Simulation summary

The neutral V(Pt) defect in Pt2AuCu9 [P4/mmm] (pure-element reservoirs, 48-atom supercell) was studied in r²SCAN, where its formation enthalpy equals 2.11 eV. A (11-20)-oriented surface of IrCo2Ni [P-6m2] (slab thickness = 3.9 Å) was studied in r²SCAN, where its work function Φ equals 4.57 eV. Within MS1, a (110)-oriented surface of MgHfIr2 [Fm-3m] (slab thickness = 11.2 Å) is found to have a work function Φ of 4.46 eV. Within HSE06, the As(O) defect (2-fold site) in Ba5V5O14 [P-3m1] (1/14 substitution) is found to have a net spin magnetization integrated over the cell of 6 μB and a highest spin moment of any atom of 2.319 μB. In3AsSSe2 [Pmn21] was studied in r2SCAN+D3(BJ)-ATM, where its directional harmonic mean hole mass ⟨1/mh*⟩⁻¹ equals 1.171 m₀. Within r²SCAN, a (100)-oriented surface of K3Na2I5 [Immm] (slab thickness = 9.5 Å) is found to have an electron affinity of 1.64 eV. Within HSE03, a neutral B interstitial in ZrCrB [P4/nmm] (24-atom cell) is found to have a mean density of states in a window of roughly ±0.4 eV centred on EF of 0.372 states/eV per atom. Within HISS, the neutral V(Al) defect (next to 1 Ag, 6 Al and 4 Ni) in Ni2AgCuAl6 [P3m1] (40-atom host supercell) is found to have a mean density of states in a window of roughly ±0.4 eV centred on EF of 0.161 states/eV per atom.